First-principles data

Task: estimate the r2SCAN meta-GGA result for Pt$_{3}$Nb$_{12}$Ta (Pmmm, no. 47).
Answer: permittivity at 633 nm (ε1) -6.3 and permittivity at 633 nm (ε2) 36

Task: estimate the r2SCAN meta-GGA result for copper magnesium tin selenide (P$\bar{4}$2m, no. 111).
Answer: permittivity at 633 nm (ε1) 6.2 and permittivity at 633 nm (ε2) 3.7

Task: estimate the r2SCAN meta-GGA result for AlHf$_{2}$ (P6$_{3}$/mmc, no. 194).
Answer: permittivity at 633 nm (ε1) 3.2 and permittivity at 633 nm (ε2) 17

Q: What does r2SCAN+rVV10 give for SnLa$_{6}$P$_{2}$Te$_{3}$ (C2/m, no. 12)?
A: The permittivity at 633 nm (ε1) is 6.0 and the permittivity at 633 nm (ε2) is 4.6.

Task: estimate the r2SCAN meta-GGA result for ScMgS$_{2}$ (R$\bar{3}$m, no. 166).
Answer: permittivity at 633 nm (ε1) 2.1 and permittivity at 633 nm (ε2) 1.2

Task: estimate the r2SCAN meta-GGA result for Rh4Ir5 (I4/mmm).
Answer: permittivity at 633 nm (ε1) -30 and permittivity at 633 nm (ε2) 40

Q: What does r2SCAN meta-GGA give for Al$_{3}$Pd$_{2}$RhHf$_{3}$ (P$\bar{6}$2m, no. 189)?
A: The permittivity at 633 nm (ε1) is -1.1 and the permittivity at 633 nm (ε2) is 17.

Task: estimate the r2SCAN meta-GGA result for Mg$_{5}$La$_{3}$ (Im$\bar{3}$m, no. 229).
Answer: permittivity at 633 nm (ε1) -5.9 and permittivity at 633 nm (ε2) 16

Task: estimate the r2SCAN meta-GGA result for Zn$_{5}$PdSr$_{2}$ (Cmcm, no. 63).
Answer: permittivity at 633 nm (ε1) -13 and permittivity at 633 nm (ε2) 17

Task: estimate the r2SCAN meta-GGA result for Zn$_{3}$Ag (Pmm2, no. 25).
Answer: permittivity at 633 nm (ε1) -5.9 and permittivity at 633 nm (ε2) 30

Task: estimate the r2SCAN meta-GGA result for Ru$_{2}$UAc (R$\bar{3}$m, no. 166).
Answer: permittivity at 633 nm (ε1) 5.1 and permittivity at 633 nm (ε2) 32

Q: What does r2SCAN meta-GGA give for LaNiCuSi2 (I-4m2)?
A: The permittivity at 633 nm (ε1) is 2.9 and the permittivity at 633 nm (ε2) is 12.

Q: What does r2SCAN meta-GGA give for MgLaGe$_{2}$ (Pnma, no. 62)?
A: The permittivity at 633 nm (ε1) is 5.8 and the permittivity at 633 nm (ε2) is 17.

Task: estimate the r2SCAN meta-GGA result for AgHf$_{3}$N (Cmcm, no. 63).
Answer: permittivity at 633 nm (ε1) 4.3 and permittivity at 633 nm (ε2) 19

Q: What does r2SCAN meta-GGA give for ScY$_{2}$Si$_{2}$ (P4/mbm, no. 127)?
A: The permittivity at 633 nm (ε1) is 7.1 and the permittivity at 633 nm (ε2) is 16.

Task: estimate the r2SCAN meta-GGA result for CaAg2Zn2 (I4/mmm).
Answer: permittivity at 633 nm (ε1) -18 and permittivity at 633 nm (ε2) 8.5

Q: What does r2SCAN meta-GGA give for PtPd$_{3}$Ca$_{2}$Si$_{4}$ (P$\bar{4}$m2, no. 115)?
A: The permittivity at 633 nm (ε1) is -12 and the permittivity at 633 nm (ε2) is 12.

Task: estimate the r2SCAN meta-GGA result for Al$_{3}$Cu$_{2}$NiZrY$_{2}$ (Amm2, no. 38).
Answer: permittivity at 633 nm (ε1) 0.56 and permittivity at 633 nm (ε2) 19

Q: What does r2SCAN meta-GGA give for CaMg9Pt2 (I41/amd)?
A: The permittivity at 633 nm (ε1) is -16 and the permittivity at 633 nm (ε2) is 13.

Task: estimate the r2SCAN meta-GGA result for HfSc$_{3}$Si$_{8}$ (Pmm2, no. 25).
Answer: permittivity at 633 nm (ε1) 1.4 and permittivity at 633 nm (ε2) 23

Task: estimate the r2SCAN meta-GGA result for Al$_{4}$Pt$_{3}$IrCa$_{2}$ (P$\bar{4}$m2, no. 115).
Answer: permittivity at 633 nm (ε1) -7.0 and permittivity at 633 nm (ε2) 16

Task: estimate the r2SCAN meta-GGA result for SnAu$_{2}$Pd$_{8}$ (C2/m, no. 12).
Answer: permittivity at 633 nm (ε1) -9.4 and permittivity at 633 nm (ε2) 19

Q: What does r2SCAN meta-GGA give for HfTiRh4Zn2 (P4/mmm)?
A: The permittivity at 633 nm (ε1) is -1.8 and the permittivity at 633 nm (ε2) is 18.

Q: What does r2SCAN meta-GGA give for PdPt3Ag2 (P-3m1)?
A: The permittivity at 633 nm (ε1) is -14 and the permittivity at 633 nm (ε2) is 18.